First-principles data

We ran PBEsol+SOC on monoclinic H8Ni3O12P2 [P2_1/c, monoclinic] (remark: doubtful) and found that its hole effective mass (harmonic mean over directions) is 5.561 m₀.
When monoclinic C3Ta2Ti2W2 [C2/m, monoclinic] is calculated with MACE-MPA-0 (machine-learned potential), the lowest optical phonon frequency at Γ (imaginary shown as negative) is 95.64 cm^-1.
When tetragonal Bi2CsMg2Rb [P4mm, tetragonal] is calculated with GW (G₀W₀@HSE06), the calculated VBM–CBM gap is 1.35 eV.
When orthorhombic Bi2CdSr2 [Cmc2_1, orthorhombic] is calculated with SevenNet-0 (machine-learned potential), the lowest optical phonon frequency at Γ (imaginary shown as negative) is 32.03 cm^-1.
We ran rev-vdW-DF2 on orthorhombic PbSe2Zn [Pmmn, orthorhombic] and found that its bulk modulus is 28 GPa.
When GeSi5C6 [P-4m2] is calculated with MN12-SX, the calculated VBM–CBM gap is 2.37 eV.
We ran DFT-PBEsol on rhombohedral MoNb2O6Ti [R3, rhombohedral] and found that its cell volume per atom is 10.9 Å³ per atom.
We ran DFT-PBEsol on tetragonal NbV8 [I4/mmm, tetragonal] and found that its cell volume per atom is 13.5 Å³ per atom.